The (010) surface of MgPdF4 (space group Cmmm) (13.3 Å film) was studied in PBEsol, where its density of states within about 0.2 eV of the Fermi level equals 0.695 states/eV per atom.

Within optPBE-vdW, WCo3 (space group I4/mmm) is found to have a density of states within about 0.2 eV of the Fermi level of 1.002 states/eV per atom, a spin polarisation near the Fermi level of 3.91 % and a largest spin moment on one atom of 0.147 μB.

A (110)-oriented surface of TaW4Ir5 (space group P4/mmm) (7.8 Å slab) was studied in v2-sregTM, where its density of states within about 0.2 eV of the Fermi level equals 0.941 states/eV per atom.

Within mBEEF, Ba4CuZn (space group P4/mmm) is found to have a density of states within about 0.2 eV of the Fermi level of 1.070 states/eV per atom.

A (001)-oriented surface of YPdGe2 (space group Cmcm) (6.4 Å slab) was studied in mBEEF, where its density of states within about 0.2 eV of the Fermi level equals 0.662 states/eV per atom.

Within r2SCAN, a (101)-oriented surface of Ti3IrRh2 (space group P4/mmm) (8.4 Å slab) is found to have a density of states within about 0.2 eV of the Fermi level of 0.587 states/eV per atom.

A (100)-oriented surface of SrRu2GeAs (space group I4mm) (8.5 Å slab) was studied in r²SCAN+rVV10, where its density of states within about 0.2 eV of the Fermi level equals 0.713 states/eV per atom.

Within PBEsol, a (100)-oriented surface of CaAu2In2 (space group I4/mmm) (4.3 Å slab) is found to have a density of states within about 0.2 eV of the Fermi level of 0.681 states/eV per atom.

A slab model of the (10-10) surface of Hf2AlB6 (thickness ≈ 9 Å, indexed as {11-20} in the underlying hexagonal cell) was studied in r2SCAN, where its density of states within about 0.2 eV of the Fermi level equals 0.333 states/eV per atom.

Within r2SCAN, the (110) surface of HfZr3N4 (space group P4/mmm) (9.1 Å film) is found to have a density of states within about 0.2 eV of the Fermi level of 0.423 states/eV per atom.

Within r²SCAN+rVV10, a (110)-oriented surface of Y4IrAg3 (space group P4/mmm) (4.9 Å slab) is found to have a density of states within about 0.2 eV of the Fermi level of 0.773 states/eV per atom.

Within PBEsol, a (010)-oriented surface of Hf6CoPd2 (space group Amm2) (13.7 Å slab) is found to have a density of states within about 0.2 eV of the Fermi level of 0.948 states/eV per atom.

The (10-10) surface of ScIrGa (space group P-62m) (12.1 Å film) was studied in r2SCAN, where its density of states within about 0.2 eV of the Fermi level equals 0.658 states/eV per atom.

Within HISS, a (11-20)-oriented surface of Ta2TiSiC4 (space group P3m1) (8.2 Å slab) is found to have a density of states within about 0.2 eV of the Fermi level of 0.216 states/eV per atom.

A (0001)-oriented surface of Co2Si3 (space group P-3m1) (18.5 Å slab) was studied in LDA, where its density of states within about 0.2 eV of the Fermi level equals 0.468 states/eV per atom, its spin polarisation near the Fermi level equals 1.83 % and its largest spin moment on one atom equals 0.276 μB.

A (10-10)-oriented surface of MgSn5 (space group P-62m) (19.7 Å slab) was studied in BEEF-vdW, where its density of states within about 0.2 eV of the Fermi level equals 0.524 states/eV per atom.